Calculated properties

With HSE06-D3(BJ)//r2SCAN+rVV10, we obtain for the reaction O-WF5* + H2O + H2O → O-WF4(OH)* + HF + H2O (co-reactant's ligand exchange; following O-H* + WF6 → O-WF5* + HF; the grafted W is bonded to one O of the surface) on α-cristobalite SiO2(101) with 4.9 single silanols per nm² (1.63 nm² cell) (remark: r2SCAN+rVV10 missed its lab check on barriers) an activation barrier from the adsorbed state of 0.98 eV, an E_TS − E(separated reactants) of -0.40 eV, a backward barrier from the adsorbed products of 0.95 eV and an overall energy barrier including desorption (largest rise from any state to a later one) of 1.39 eV.
Calculations on the reaction Si2H5* → SiH* + SiH4(g) (elimination from an adsorbed fragment; the group's SiH3 leaves with one of its own H atoms) at two bonded surface atoms (Si-Si2H5 and Si-H) on H-covered Si(110) surface, apart from the reacting sites (in-plane supercell area 1.25 nm²) with rev-vdW-DF2//r2SCAN+rVV10 (remark: not checked against measurements; no saddle was found) yield an activation energy of 1.92 eV.